Computed values

Task: estimate the r²SCAN+rVV10 result for BaHfS3 [P63/mmc].
Answer: density 5.48 g/cm³, energy above competing phases 65 meV/atom and cohesive energy 5.73 eV/atom

Task: estimate the r2SCAN result for La2Co2O5 [I-42m].
Answer: density 6.35 g/cm³, energy above competing phases 148 meV/atom and cohesive energy 5.93 eV/atom